Within DFT-r2SCAN, GaAlN2 (space group #156) (P3m1 site ordering, fraction of unlike pairs = 50%) is found to have a cell parameter a of 3.145 angstrom, a unit-cell edge length c of 20.39 angstrom, a ρ of 4.742 g cm⁻³ and a mean nearest-neighbor separation of 1.906 angstrom. RbK2Co3F9 (space group #1) was studied in PBE+U, where its cell parameter a equals 5.923 angstrom, its cell length b equals 5.925 angstrom and its unit-cell edge length c equals 14.59 angstrom. Within DFT-r2SCAN, Al3Cu4 (space group #139) is found to have a cell parameter a of 3.100 angstrom, a unit-cell edge length c of 18.63 angstrom, a ρ of 6.214 g cm⁻³, a mean nearest-neighbor separation of 2.518 angstrom, a minimum distance from Al to its nearest neighbors of 2.498 angstrom and a maximum first-shell bond length around aluminum of 3.100 angstrom. Experimentally, Al3Cu4 (ζ) has a density of 5.6 g/cm³. Co4Ni3Cu (space group P2/m) (+2% uniaxial strain along [010]) was studied in DFT-PBEsol, where its cell parameter a equals 4.258 angstrom, its cell length b equals 2.489 angstrom, its unit-cell edge length c equals 8.125 angstrom, its ρ equals 9.326 g cm⁻³, its mean nearest-neighbor separation equals 2.436 angstrom and its minimum distance from Ni to its nearest neighbors equals 2.425 angstrom. Within DFT-r2SCAN, Cu3AuAg2Zn8 (space group Pm) (at 10 GPa) (remark: doubtful: the cell's symmetry or starting geometry may have kept it from a lower structure) is found to have a cell parameter a of 6.512 angstrom, a cell length b of 4.170 angstrom, a unit-cell edge length c of 7.324 angstrom, a ρ of 10.05 g cm⁻³, a mean nearest-neighbor separation of 2.473 angstrom and a minimum distance from Zn to its nearest neighbors of 2.405 angstrom. Within DFT-r2SCAN, PbHg4S5 (space group #139) (2 GPa) is found to have a cell parameter a of 3.969 angstrom, a unit-cell edge length c of 27.44 angstrom, a ρ of 8.990 g cm⁻³, a mean nearest-neighbor separation of 2.702 angstrom, a minimum distance from S to its nearest neighbors of 2.664 angstrom and a maximum first-shell bond length around sulfur of 2.841 angstrom. monoclinic Ba2BiTaO6 was studied in DFT-HSE06, where its cell parameter a equals 10.44 angstrom, its cell length b equals 6.038 angstrom, its unit-cell edge length c equals 6.094 angstrom, its ρ equals 8.055 g cm⁻³, its mean nearest-neighbor separation equals 2.167 angstrom and its lattice angle β of the conventional cell equals 125.3 °. Within r2SCAN+D3(BJ), C18H12CuS12 (space group #2) (under biaxial strain of +0.75% in the (010) plane) is found to have a cell parameter a of 6.411 angstrom, a cell length b of 7.248 angstrom, a unit-cell edge length c of 12.12 angstrom, a ρ of 2.077 g cm⁻³, a mean nearest-neighbor separation of 1.373 angstrom and a minimum distance from S to its nearest neighbors of 1.708 angstrom. Within DFT-PBEsol, WNi7 (space group I4/mmm) is found to have a cell parameter a of 3.550 angstrom, a unit-cell edge length c of 13.90 angstrom, a ρ of 11.27 g cm⁻³ and a mean nearest-neighbor separation of 2.457 angstrom. Co2Ga3 (space group #164) was studied in DFT-r2SCAN, where its cell parameter a equals 3.988 angstrom, its unit-cell edge length c equals 4.843 angstrom, its ρ equals 8.139 g cm⁻³ and its mean nearest-neighbor separation equals 2.407 angstrom. AgCu2S2O10 (space group #12) (uniaxial [010] strain of -2%) was studied in DFT-r2SCAN, where its cell parameter a equals 7.465 angstrom, its cell length b equals 6.410 angstrom, its unit-cell edge length c equals 8.118 angstrom, its ρ equals 4.284 g cm⁻³, its mean nearest-neighbor separation equals 1.567 angstrom and its minimum distance from S to its nearest neighbors equals 1.455 angstrom. Ba2TiTaO6 (space group Fm-3m) (at 4.5 GPa) was studied in DFT-r2SCAN, where its cell parameter a equals 8.044 angstrom, its ρ equals 7.651 g cm⁻³, its mean nearest-neighbor separation equals 2.176 angstrom, its minimum distance from Ti to its nearest neighbors equals 2.013 angstrom, its maximum first-shell bond length around titanium equals 2.013 angstrom and its volume change equals -2.352 %.